According to HSE06, oxygen-site nitrogen (N_O) in inverse spinel O4SnZn2 [#74] (site 8i at 0.23 0.25 0.0) has a transition level above valence band (0/-1) of 1.36 eV and a transition level below conduction band (0/-1) of 1.46 eV.
According to r2SCAN, the (20-1) surface of CuMg2O3 [C2/m] (ending in O over Mg) has a moment within spheres of topmost atoms (Cu) of 0.57 μB.
At the r2SCAN level, Si on N's site next to Ti on Si's site in β-Si3N4 [P63/m] shows a transition level above valence band (+3/+2) of 0.82 eV, a transition level above valence band (+2/+1) of 1.03 eV, a transition level above valence band (+1/0) of 1.99 eV and a transition level above valence band (0/-2) of 3.41 eV.
According to r2SCAN+rVV10 with HSE06 band edges, indium-site chromium (Cr_In) in AlAs3In2 [#119] (in the growth that favours it most) has a formation energy with Fermi level in mid gap of 1.31 eV.
According to r2SCAN, Ba2CoGa6Rh(01-12) [#166] (outermost layer half a plane of Ba, subsurface 2 Ga) has a mean surface energy of 0.90 J/m² and a mean tensile surface stress averaged over directions of 1.6 N/m.
At the r2SCAN+rVV10 level, O5Se2 [#14] shows a nearest neighbours (Se–O) of 1.59 Å.
At the r2SCAN level, the (100) surface of Rh2Sn [Pnma] (ending in Rh over Rh and Sn) shows an outer atoms move out from slab middle (Rh) of -0.26 Å.
At the r2SCAN level, a gallium–gallium defect pair (Ga_Si–Ga_Si) in zinc-blende GeSi [#216] (an ordered alloy) shows a transition level above valence band (-1/-2) of 0.22 eV.
According to r2SCAN, B3V2 [#63] has a formation energy of -0.8 eV per atom. In the lab, B3V2 (Cmcm) shows a formation enthalpy of -345.18 kJ/mol (298 K).
According to r2SCAN, NiSiV(001) [#62] (outermost layer V, subsurface Si) has a surface energy of 2.5 J/m².
At the r2SCAN with HSE06 band edges level, strontium-site lanthanum (La_Sr) in GeO5Sr3 [#130] (site 4c at 0.25 0.25 0.01, in the growth that favours it most) shows a formation energy with Fermi level at valence band top (charge +1) of -2.53 eV and a formation energy with Fermi level at valence band top (charge -1) of 5.55 eV.
At the r2SCAN level, Ba3O9W2 [#167] shows a formation energy of -2.9 eV per atom.
At the r2SCAN+rVV10 level, CoSe4V [#8] shows a nearest neighbours (V–Se) of 2.31 Å and a nearest neighbours (Co–Se) of 2.36 Å.
According to r2SCAN on a learned potential's paths, migration of the nitrogen vacancy in AlN3Ti4 MAX phase (path: the easiest) has a migration barrier of 3.91 eV.
At the HSE06 level, barium-site lanthanum (La_Ba) in AlBaGaTe4 [#125] shows a transition level above valence band (+1/0) of 1.63 eV and a transition level below conduction band (+1/0) of 0.04 eV.
At the r2SCAN level, a statistically disordered mixed crystal of Cu2Zn0.625Mg0.375SiS4 [#31] shows a formation energy of -0.7 eV per atom.
According to r2SCAN, As4BeCdSi2(101) [#82] (outermost layer As, subsurface Be, from the bulk band edges) has an ionization potential of 5.2 eV.
At the r2SCAN with HSE06 band edges level, silicon-site phosphorus (P_Si) in Ba2MgO7Si2 [#15] shows a unpaired electrons (charge +1) of 0.00, a unpaired electrons (charge 0) of 1 and a unpaired electrons (charge -1) of 0.00.
At the r2SCAN+rVV10 with HSE06 band edges level, selenium-site bromine (Br_Se) in Ga2SbSe4 [#126] (in the growth that favours it most) shows a formation energy with Fermi level in mid gap of 0.90 eV.
At the r2SCAN level, a dilute Rh solute in Cr [Im-3m] (remark: it replaces Cr) shows a heat of solution from its element of 0.19 eV, a heat of solution at saturation of 0.49 eV, a change of volume of 3.7 Å³ per solute atom and a solute moment of 0.3 μB.
According to r2SCAN+rVV10, the (101) surface of chalcopyrite InAlAs2 [I-42d] (ending in half a plane of As over In) has an outer atoms move out from slab middle (As) of -0.29 Å.
According to r2SCAN+rVV10, Cu5Sn2Te7(100) [#5] (outermost layer Te, subsurface Cu) has an outer atoms move out from slab middle (Te) of 0.12 Å.
According to r2SCAN+rVV10 with HSE06 band edges, a hydrogen interstitial (H_i) in I-Cu2S4W has a unpaired electrons (charge +1) of 0.00, a unpaired electrons (charge 0) of 1 and a unpaired electrons (charge -1) of 0.00.
According to r2SCAN+rVV10, the (11-1) surface of AsTeSe4 [C2/m] (ending in AsTe over Se) has a work function of 4.9 eV.